Calculated properties

Q: What does r2SCAN meta-GGA give for a Ga atom (bonded to 4 O; 1.99 Å from the defect) at an O vacancy holding one H (charge +1; as H on metal; the missing O was bonded to 3 Ga; nearest metals Ga at 1.7 Å, Ga at 1.9 Å, Ga at 2.0 Å, Zn at 3.5 Å and Zn at 3.5 Å) in amorphous In-Ga-Zn oxide (In:Ga:Zn = 1:3:2) (remark: such values missed their lab check; a learned potential made the glass)?
A: The quadrupole coupling C_Q of ⁷¹Ga is 28.2 MHz and the field-gradient asymmetry η is 0.54.

Q: What does r²SCAN+rVV10 give for a 6-atom Pt cluster on hydroxylated α-Al2O3(0001), with 15.3 bridging OH per nm² (lowest heaped or upright form)?
A: The shortest Pt-Pt distance within the cluster is 2.41 Å, the shortest distance to a surface O atom is 2.16 Å, the net Bader charge on the cluster is -0.25 e, the net Hirshfeld spin moment on the cluster is 2.1 μB and the adhesion energy against the free cluster frozen in this shape (positive if bound) is 4.20 eV.

Task: estimate the r2SCAN meta-GGA result for a Si dangling bond (backed by two N and one O) near the interface of Si2N2O on Si(001) (3.4 Å into the amorphous Si2N2O from interface 2, total charge 0, reaction: Si-F + H2O → Si-OH + HF) (remark: one path at one site in one model; the end differs between HSE06 and r2SCAN; not checked against measurements).
Answer: reverse barrier 0.08 eV and reaction energy (final less initial state) 1.42 eV

Task: estimate the RPBE//rev-vdW-DF2 result for the dissociation of adsorbed HCO into adsorbed CO and H on Ir(211) (remark: the saddle is mainly another motion than the bond's breaking).
Answer: activation barrier from the adsorbed reactant 0.43 eV